DFT results

bare Ru(0001), reaction HfCp(NMe2)3 → C11H22HfN3* + H* (by C-H scission; HfCp(NMe2)3 = (cyclopentadienyl)tris(dimethylamido)hafnium) at a full inhibitor layer of 3-hexyne (bound by hexyne → C6H9* + ½ H2; 3.2 per nm²), 1.57 nm² cell | optB88-vdW//r²SCAN+rVV10 (remark: not checked against measurements; a product has no bond to the surface, and might desorb) | final-state energy with products adsorbed, relative to reactants at infinite separation 0.32 eV
surface reaction CH$_3$OH_ads → CH$_2$OH_ads + H_ads on Rh(111) with 7.0 × 10¹⁴ cm⁻² of preadsorbed Cl, 1.01 nm² surface supercell | RPBE//rev-vdW-DF2 (remark: not checked against measurements) | ΔE$_{rxn}$ (species adsorbed separately) 0.72 eV
OH-terminated amorphous SiO$_2$ (4.1 OH nm⁻²), etch step (*O)3SiF + H2O(g) + H2O(g) → (*O)2SiF(OH) + *OH + H2O(g) (H2O breaking the Si-O back bond, with a second H2O as the proton's relay), attack on the 1.61 Å bond of the Si with pre-reaction bonds to F (1.58 Å) and O (1.60, 1.61, 1.63 Å), in a cell of 1.45 nm² | RPBE//r²SCAN+rVV10 (remark: not checked against measurements; one patch of a glass that a learned potential made; one site of one small amorphous model; other bonds change too; the reference surface relaxed to a lower form; the surface is metastable, as it has a lower form) | overall reaction energy (isolated reactants to isolated products) -1.06 eV | reaction energy ΔE$_r$ (free reactants to adsorbed products, desorption excluded) -1.40 eV | desorption energy of the gas-phase product 0.33 eV
CH$_3$C(O)$_2$CHC(CH$_3$)O* dissociation to acac* and O* on Mo(111), acac: acetylacetonate | rev-vdW-DF2 (remark: not checked against measurements) | ΔE$_{rxn}$ (species adsorbed separately) -0.74 eV
Ge(100)-(2×1), with one H on each dimer atom, reaction Ge-H* + SiH2Cl2 → Ge-SiH2Cl* + HCl, 1.28 nm² cell | optB88-vdW//r²SCAN+rVV10 (remark: not checked against measurements) | final-state energy with products adsorbed, relative to reactants at infinite separation 0.17 eV | overall reaction energy, separated reactants to separated products 0.42 eV | desorption energy of the gaseous by-product 0.25 eV
the reaction Al(CH3CH(CH2)CH3)3Cl* + ScCl2* → Al(CH3CH(CH2)CH3)2Cl* + Sc(CH3CH(CH2)CH3)Cl2* on Al/Sc-terminated Al3Sc(111) | r²SCAN+rVV10//rev-vdW-DF2 (remark: this method puts whole depositions too far uphill) | ΔE$_{rxn}$ (species adsorbed separately) -0.97 eV
the reaction PF* → F* + P* on Si-terminated PtSi(011) (axes b < a < c) | r²SCAN+rVV10//rev-vdW-DF2 (remark: not checked against measurements) | ΔE$_{rxn}$ (species adsorbed separately) -1.45 eV
the reaction Mo(NH2)F6* + H* → Mo(NH2)F5* + HF* on Mo/N-terminated β-Mo2N(001) | RPBE//rev-vdW-DF2 (remark: this method puts whole depositions too far uphill) | ΔE$_{rxn}$ (species adsorbed separately) 0.42 eV
Ge$_{0.875}$Sn$_{0.125}$(001) 2×1, H-covered, strained to Ge, −1.9%, reaction H* + H* → H2(g) (recombinative desorption) at the two atoms of one dimer (Ge-H and Ge-H), surface cell area 2.56 nm² | rev-vdW-DF2//r²SCAN+rVV10 (remark: not checked against measurements; one random arrangement of the alloy) | overall reaction energy, products separated 0.83 eV | reaction energy ΔE before by-product desorption, products adsorbed 0.77 eV | desorption energy of the gaseous product 0.06 eV
H-terminated Si$_{0.5}$Ge$_{0.5}$(100)-(2×1) with one H per dimer atom, etch step (*Ge)2(*SiH)GeH + OH(g) → (*Ge)2(*SiH)Ge• + H2O(g) (OH• taking H), 1.22 nm² supercell | RPBE//r²SCAN+rVV10 (remark: not checked against measurements; one random arrangement of the alloy) | overall reaction energy (isolated reactants to isolated products) -2.22 eV | reaction energy ΔE$_r$ (free reactants to adsorbed products, desorption excluded) -2.13 eV | desorption energy of the gas-phase product -0.09 eV
decomposition of adsorbed CH$_3$C(C)CH to adsorbed CH$_3$CC and adsorbed CH on the Ni(111) surface | r²SCAN+rVV10//rev-vdW-DF2 (remark: not checked against measurements) | ΔE$_{rxn}$ (species adsorbed separately) 0.02 eV
reaction C6H6* → CHCHCHCHCHCH* on Cu(111) | r²SCAN+rVV10//rev-vdW-DF2 (remark: not checked against measurements) | ΔE$_{rxn}$ (species adsorbed separately) 1.56 eV
amorphous Si3N4 with 4.3 NH2 and 4.3 NH per nm², reaction N-H* + Hf(NMe2)4 → N-Hf(NMe2)3* + HNMe2 (first ligand exchange), surface cell area 1.16 nm² | RPBE//r²SCAN+rVV10 (remark: not checked against measurements; one patch of a glass that a learned potential made) | best-site reaction energy including product desorption, from separated reactants to separated products (best of the sites found) 0.88 eV
*SiCl$_2$I$_2$ → *SiCl$_2$I + *I on TaSi$_2$(10$\bar{1}$2) (Si-terminated) | RPBE//rev-vdW-DF2 (remark: not checked against measurements; the surface itself rearranges) | ΔE$_{rxn}$ (species adsorbed separately) -1.10 eV
*H$_2$O → *OH + *H on CoSi$_2$(111) (Si-terminated) | RPBE//rev-vdW-DF2 (remark: not checked against measurements) | ΔE$_{rxn}$ (species adsorbed separately) -0.63 eV
CH$_2$NH$_2$* dissociation into CH$_2$NH* and H* on the Si-terminated C49-TiSi$_2$(021) surface (a < c < b) | optB88-vdW//rev-vdW-DF2 (remark: not checked against measurements; the surface itself rearranges) | ΔE$_{rxn}$ (species adsorbed separately) 0.05 eV